DFT results

| formula | space group | system | functional | remark | result |
|---|---|---|---|---|---|
| ZrCe$_3$O$_8$ | #12 | under biaxial strain of -1.5% in the (100) plane | PET-OMat-S (machine-learned potential) | - | strain energy 4.205 meV per atom; ⟨σ$_∥$⟩ (tension positive) -3.506 GPa |
| VMn2Tl | Fm-3m | - | PBEsol | doubtful | crystal density 10.24 g cm⁻³; mean NN distance 2.680 Å; a 6.188 Å; average distance from the Tl site to its 8 nearest neighbors 2.680 Å |
| Ba2LaTaO6 | C2/m | - | PBE | - | computed VBM–CBM gap 3.61 eV |
| Pt$_2$Co$_2$SiSn$_3$ | #6 | - | r2SCAN+rVV10 | doubtful: it includes the strain energy of another functional's geometry | E$_{form}$ -0.31 eV/atom |